Crystal, System, Method, Remark, Energy barrier from the adsorbed state [eV], Transition state energy with respect to the separated reactants [eV], "Eb,rev [eV]"
amorphous SiO₂ (4.1 OH/nm²), "etch step (*O)2SiF2 + HF(g) → (*O)SiF3 + *OH (HF breaking the Si-O back bond, with a neighbouring group of the surface as the proton's relay; once the site has reacted with 1 HF), bonded neighbors of one Si in the initial state: F (1.57 Å), F (1.57 Å), O (1.61 Å), O (1.61 Å), lateral cell area 1.45 nm²", RPBE//r2SCAN+rVV10, "r2SCAN+rVV10 missed its lab check on barriers; a higher saddle may lie on the way; one patch of a glass that a learned potential made; one site of one small amorphous model; the surface is metastable, as it has a lower form", 1.97, 1.57, 1.96